r2SCAN+rVV10 predicts that RbKPdP2 (space group Cmcm) has a B0 of 26 GPa.

r2SCAN predicts that Ca3Ag4I10 (space group P-1) has a B0 of 9 GPa.

r2SCAN predicts that Zr5Ti2N6H2 (space group R-3m) has a B0 of 240 GPa.

r2SCAN gives Mg4SnAs2Se3 (space group I-4m2) a B0 of 51 GPa.

r2SCAN+rVV10 predicts that Os3O8Br2 (space group I4/mmm) has a B0 of 103 GPa.

r2SCAN gives Ga2Al4S9 (space group Cmc21) a B0 of 20 GPa.

r2SCAN gives Nb5C4N (space group C2/m) a B0 of 307 GPa.

r2SCAN gives K2Pt2Ge (space group P-3m1) a B0 of 18 GPa.